PBEsol ΔSCF on r²SCAN+rVV10 geometries predicts that a Zr atom (bonded to 4 Cl, and to Ru of the surface) of intact adsorbed ZrCl4 on bare RuAl(110) (coverage 1.00 per nm²) (remark: not checked against measurements; less sure for a transition metal in a compound) has a XPS chemical shift of Zr 3d5/2 vs. Zr bonded to 4 Cl in ZrCl₄(g) (adsorbate-free surface work function added) of -4.12 eV. PBEsol ΔSCF on r²SCAN+rVV10 geometries gives a surface Zr atom (bonded to 6 O, and to O of the adsorbate; 1.3 Å below the adsorbate-free surface's top heavy atom; one of 2 alike) beside reacted acetylacetone (enol) (split into C5H7O2 (on Zr) and H (on O)) on bare monoclinic-phase ZrO₂ (1̄11) substrate (adsorption density 0.75 nm⁻²) (remark: its lab check passed, but had no case like this; other products may be lower; less sure for a transition metal in a compound) a binding energy offset of the zirconium 3d5/2 photoemission peak from the substrate's own peak of 0.07 eV. RPBE ΔSCF on r²SCAN+rVV10 geometries gives a Zr atom (in Cl3Zr; bonded to 3 Cl, and to 4 Si and 3 Co of the surface) of reacted ZrCl4 (split into Cl3Zr (on Co and Si) and Cl (on Co and Si)) on pristine CoSi₂(111) terminated by a complete Si–Co–Si triple layer (adsorption density 0.91 nm⁻²) (remark: not checked against measurements; other products may be lower; less sure for a transition metal in a compound) a XPS chemical shift of Zr 3d5/2 vs. Zr bonded to 4 Cl in ZrCl₄(g) (adsorbate-free surface work function added) of -3.81 eV. r²SCAN ΔSCF on r²SCAN+rVV10 geometries predicts that a Zr atom (in C7H13N2Zr; bonded to 2 N and 5 C, and to O of the surface) of the adsorbed product of the step O-Zr(C5H5)(NMe2)2* + NH3 → O-Zr(C5H5)(NH2)(NMe2)* + HNMe2 (earlier: ZrCp(NMe2)3 binds at O-H and loses NMe2 as HNMe2) on SiO₂(101) (α-cristobalite, single SiOH: 4.9 nm⁻²) (adsorption density 0.61 nm⁻²) (remark: not checked against measurements; the product may have lower forms; less sure for a transition metal in a compound) has a core-level Zr 3d5/2 binding-energy shift (relative to Zr bonded to 3 N and 5 C in gaseous ZrCp(NMe2)3) of 1.05 eV, an initial-state part of the Zr 3d5/2 shift (relative to Zr bonded to 3 N and 5 C in gaseous ZrCp(NMe2)3) of 1.34 eV and a final-state (screening) part of the Zr 3d5/2 shift (relative to Zr bonded to 3 N and 5 C in gaseous ZrCp(NMe2)3) of -0.29 eV. RPBE ΔSCF on r²SCAN+rVV10 geometries gives a Zr atom (bonded to 4 Cl, and to Ru of the surface) of intact adsorbed ZrCl4 on pristine Ru(0001) (adsorption density 0.99 nm⁻²) (remark: not checked against measurements; less sure for a transition metal in a compound) a XPS chemical shift of Zr 3d5/2 vs. Zr bonded to 4 Cl in ZrCl₄(g) (adsorbate-free surface work function added) of -4.13 eV. r²SCAN ΔSCF on r²SCAN+rVV10 geometries predicts that a Zr atom (bonded to 4 Cl, and to O of the surface) of intact adsorbed ZrCl4 on bare MgO(100) (coverage 0.71 per nm²) (remark: not checked against measurements; a bond of the surface opens; less sure, as electrons probably drifted into a level that the hole pulls down; less sure for a transition metal in a compound) has a Zr 3d5/2 chemical shift referenced to the zirconium atom bonded to 4 Cl in the free ZrCl₄ molecule of -2.42 eV and a final-state effect on the Zr 3d5/2 core-electron binding energy shift from Zr bonded to 4 Cl in gaseous ZrCl₄ of -1.04 eV. r²SCAN ΔSCF on r²SCAN+rVV10 geometries gives a Zr atom (bonded to 3 N and 5 C, and to N of the surface) of intact adsorbed ZrCp(NMe2)3 on amorphous Si₃N₄ with areal densities of 4.3 × 10¹⁴ NH₂/cm² and 4.3 × 10¹⁴ NH/cm² (adsorption density 0.86 nm⁻²) (remark: not checked against measurements; one small patch, and a learned potential made the glass; the surface is metastable, as it has a lower form; partly dissociated, with a bond stretched by over 18%; a bond of the surface opens; less sure for a transition metal in a compound) a core-level Zr 3d5/2 binding-energy shift (relative to Zr bonded to 3 N and 5 C in gaseous ZrCp(NMe2)3) of 0.08 eV, an initial-state part of the Zr 3d5/2 shift (relative to Zr bonded to 3 N and 5 C in gaseous ZrCp(NMe2)3) of 1.02 eV and a final-state (screening) part of the Zr 3d5/2 shift (relative to Zr bonded to 3 N and 5 C in gaseous ZrCp(NMe2)3) of -0.94 eV. RPBE ΔSCF on r²SCAN+rVV10 geometries gives a Zr atom (bonded to 4 I) of gaseous zirconium tetraiodide (ZrI4) (isolated gas-phase molecule) (remark: its lab check passed, but lacked some of these elements; less sure for a transition metal in a compound) a Zr 3d5/2 chemical shift referenced to the zirconium atom bonded to 4 Cl in the free ZrCl₄ molecule of -1.31 eV. r²SCAN ΔSCF on r²SCAN+rVV10 geometries gives a Zr atom (bonded to 4 N) of gaseous tetrakis(ethylmethylamido)zirconium (Zr(NEtMe)4) (isolated gas-phase molecule) (remark: its lab check passed, but lacked some of these elements; less sure for a transition metal in a compound) a Zr 3d5/2 chemical shift referenced to the zirconium atom bonded to 4 Cl in the free ZrCl₄ molecule of -4.20 eV, an initial-state contribution to the Zr 3d5/2 core-level shift relative to Zr bonded to 4 Cl in gas-phase ZrCl₄ of -3.67 eV and a final-state effect on the Zr 3d5/2 core-electron binding energy shift from Zr bonded to 4 Cl in gaseous ZrCl₄ of -0.53 eV. r²SCAN ΔSCF on r²SCAN+rVV10 geometries gives a Zr atom (in Cl3Zr; bonded to 3 Cl, and to 3 F of the surface) of reacted ZrCl4 (split into Cl3FZr (with F from the slab, on F) and Cl (on Si)) on F/Si(100)-(2×1) (1 ML, one F per dimer atom) (adsorption density 0.85 nm⁻²) (remark: not checked against measurements; other products may be lower; less sure, as electrons probably drifted into a level that the hole pulls down; less sure for a transition metal in a compound) a Zr 3d5/2 chemical shift referenced to the zirconium atom bonded to 4 Cl in the free ZrCl₄ molecule of -0.89 eV and a final-state effect on the Zr 3d5/2 core-electron binding energy shift from Zr bonded to 4 Cl in gaseous ZrCl₄ of -1.05 eV. PBEsol ΔSCF on r²SCAN+rVV10 geometries predicts that a Zr atom (bonded to 4 Cl, and to 2 O of the surface) of intact adsorbed ZrCl4 on bare a-InGaZnO₄ (adsorption density 0.86 nm⁻²) (remark: not checked against measurements; one small patch, and a learned potential made the glass; less sure for a transition metal in a compound) has a Zr 3d5/2 chemical shift referenced to the zirconium atom bonded to 4 Cl in the free ZrCl₄ molecule of -1.09 eV. PBEsol ΔSCF on r²SCAN+rVV10 geometries gives a Zr atom (bonded to 3 N and 5 C, and to O of the surface) of intact adsorbed ZrCp(NMe2)3 on amorphous HfO₂ with a surface OH density of 6.7 nm⁻² (adsorption density 0.84 nm⁻²) (remark: not checked against measurements; one small patch, and a learned potential made the glass; a bond of the surface opens; less sure for a transition metal in a compound) a core-level Zr 3d5/2 binding-energy shift (relative to Zr bonded to 3 N and 5 C in gaseous ZrCp(NMe2)3) of -0.23 eV.